DFT (PBEsol) run on HfNbN2 [P4/mmm] finished: volume = 10.9 Å³ per atom
DFT (PBEsol) run on RbNaO₈I₂ [R3̄m] finished: lowest optical phonon at the zone centre (negative if imaginary) = 33.87 cm⁻¹, mean electronic relative permittivity = 2.780, long-wavelength refractive index (mean over directions) = 1.667, birefringence (extraordinary less ordinary index) = -0.054
SevenNet-l3i5 (machine-learned potential) run on PdFeGaAl [P4mm] finished: lowest optical phonon at the zone centre (negative if imaginary) = 104.1 cm⁻¹
r2SCAN meta-GGA run on GeSi4C5 [Imm2] finished: theoretical smallest direct gap = 1.708 eV
GFN1-xTB (tight binding) run on wurtzite InN [P63mc], +3% biaxial strain in the (0001) plane finished: energy relative to the unstrained cell = 12.43 meV/atom, mean in-plane stress, positive in tension = 3.693 GPa
PET-OMat-S (machine-learned potential) run on MoSiC₂ [P6₃mc] finished: bulk modulus = 202 GPa
DFT (PBEsol) run on chalcopyrite CuBS₂, biaxially strained by +0.5% in the (001) plane (remark: doubtful) finished: strain normal to the (001) plane = -0.443 %
DFT (PBEsol) run on PbSnMoO₆ [P312] finished: formation energy = -1.72 eV per atom
DFT (PBEsol) run on Fe2GaN [P21], +2% biaxial strain in the (010) plane finished: longest distance from Ga to its first shell of neighbours = 2.191 Å, strain normal to the (010) plane = -1.771 %
PBE+D3(BJ) run on GaAl₂N₃ [P3m1], +1.5% (101̄0) biaxial strain, out-of-plane dimension fixed finished: mean electron effective mass = 0.24 electron masses
PBE+D3(BJ) run on Mo₄S₇Se [P3m1], biaxially strained by -1.5% in the (0001) plane finished: volume = 17.1 Å³ per atom
r2SCAN meta-GGA run on Na2FeF5 [C2/c] finished: net magnetic moment = 0.00 μB per atom
DFT (PBEsol) run on Na₃Cr₃GeO₈ [P2/m], uniaxially strained by +2% along [010], zero transverse strain finished: net magnetic moment = 0.20 μB per atom
DFT (PBE) run on Si₈Ge₃C₃Sn₂ [P3m1], uniaxially strained by +2% along [0001], zero transverse strain finished: mean distance to the nearest neighbour = 2.215 Å, shortest distance from C to its first shell of neighbours = 1.895 Å, longest distance from C to its first shell of neighbours = 2.252 Å
DFT (PBE) run on GeSiN2O [Cm], -1.5% biaxial strain in the (001) plane finished: volume = 12.9 Å³ per atom
CHGNet 0.3.0 (machine-learned potential) run on Hf₂Ti₃N₅ [Immm], biaxially strained by -1.6% in the (001) plane finished: volume = 10.4 Å³ per atom